Computed values

HSE06 ΔSCF on r2SCAN+rVV10 geometries gives an N atom (in C7H18NSi, which has no bond to the surface; bonded to H, 2 C and Si; donating an H bond to O) of reacted trimethyl(pyrrolidino)silane (turned into C7H18NSi (with H from the slab, with no bond to the surface)) on amorphous SiO2 with 4.1 OH groups/nm² (coverage 0.69 per nm²) (remark: not checked against measurements; one small patch, and a learned potential made the glass; the surface is metastable, as it has a lower form; other products may be lower) a core-level N 1s binding-energy shift (relative to N bonded to 2 C and Si in gaseous SiMe3(NC4H8)) of 2.51 eV.